Within PET-OMat-S (machine-learned potential), Ir3Sc4 in R-3m is found to have an average volume per atom of 18.9 Å3/atom. SrPdP2O6 in R3 was studied in r2SCAN meta-GGA, where its average volume per atom equals 16.0 Å3/atom. Within MACE-MPA-0 (machine-learned potential), FeMn2Pd2Pt in P4mm (remark: not the ground state) is found to have an average volume per atom of 14.8 Å3/atom. Within DFT (PBEsol), Al2Ti2O7 in C2/m is found to have an average volume per atom of 11.4 Å3/atom.